DFT results

When W₅Ta₂ (C2/m) (biaxial ε∥ = +3%, (001) plane) is calculated with EAM (force field), the energy relative to the unstrained cell is 39.47 meV/atom and the mean in-plane stress, positive in tension is 12.37 GPa.
When ScY₃O₆ (R3) (uniaxial [0001] strain of +0.8%) is calculated with PBEsol, the energy relative to the unstrained cell is 0.381 meV/atom and the uniaxial stress, positive in tension is 1.135 GPa.
When chalcopyrite silver aluminum selenide (biaxial ε∥ = -0.5%, (001) plane) is calculated with r2SCAN, the energy relative to the unstrained cell is 0.214 meV/atom and the mean in-plane stress, positive in tension is -0.275 GPa.
We ran PET-OMat-S (machine-learned potential) on NbAg3 (P4/nmm) (-1% uniaxial strain along [001]) and found that its energy relative to the unstrained cell is 0.411 meV/atom and its uniaxial stress, positive in tension is -0.724 GPa.
We ran PET-OMat-S (machine-learned potential) on CdCu₂SiS₂Se₂ (C2) (shear strain of +0.75% between the [100] and [010] directions) and found that its energy relative to the unstrained cell is 0.130 meV/atom and its shear stress is 0.276 GPa.
When Ga₄SbBi₃ (R3m) (shear strain of +2.25% between the [11̄00] and [0001] directions) is calculated with PET-OMat-S (machine-learned potential), the energy relative to the unstrained cell is 0.911 meV/atom and the shear stress is 0.402 GPa.
When In₃HgZn₂Ba₆ (Immm) (shear strain of +4.5% between the [010] and [100] directions) is calculated with MACE-MPA-0 (machine-learned potential), the energy relative to the unstrained cell is 4.852 meV/atom and the shear stress is 0.927 GPa.
We ran r2SCAN on a two-dimensional (2D) nanosheet of ZrSiTe (zirconium silicon telluride) (uniaxial strain of +3% parallel to the shortest primitive vector) (remark: doubtful) and found that its energy relative to the unstrained cell is 11.00 meV/atom.
When VTi₄Ge₃ (I4/mcm) (uniaxial [110] strain of +1.2%) is calculated with PET-OMAD-S (machine-learned potential), the energy relative to the unstrained cell is 1.645 meV/atom and the uniaxial stress, positive in tension is 2.917 GPa.
We ran Stillinger-Weber (force field) on HgZn₅Se₃Te₃ (P3m1) (shear strain of +6.75% between the [112̄0] and [11̄00] directions) and found that its energy relative to the unstrained cell is 10.60 meV/atom and its shear stress is 1.917 GPa.
When Cd₃SSe₂ (P3m1) (uniaxial [0001] strain of +3.6%) is calculated with PBEsol, the energy relative to the unstrained cell is 6.677 meV/atom and the uniaxial stress, positive in tension is 2.371 GPa.
We ran MACE-MPA-0 (machine-learned potential) on Na₂Se₅ (C2/m) (shear strain of +1.5% between the [001] and [010] directions) and found that its energy relative to the unstrained cell is 0.119 meV/atom and its shear stress is 0.097 GPa.
We ran PET-OMat-S (machine-learned potential) on Mo₃W₂Nb₃ (Immm) (biaxial ε∥ = -2%, (001) plane) and found that its energy relative to the unstrained cell is 15.05 meV/atom and its mean in-plane stress, positive in tension is -7.484 GPa.
We ran PBEsol on Cu₂ZnGeSe₄ (copper zinc germanium selenide) (Pmn2₁) (biaxial ε∥ = -0.8%, (100) plane) and found that its energy relative to the unstrained cell is 1.108 meV/atom and its mean in-plane stress, positive in tension is -0.971 GPa.
We ran PBEsol on CaAgTeF (P4/nmm) (-0.5% uniaxial strain along [001]) and found that its energy relative to the unstrained cell is 0.079 meV/atom and its uniaxial stress, positive in tension is -0.243 GPa.
When Ga₃ZnNi₄La₂ (P4̄m2) (uniaxial [110] strain of +1.2%) is calculated with PBEsol (remark: doubtful), the energy relative to the unstrained cell is 0.006 meV/atom.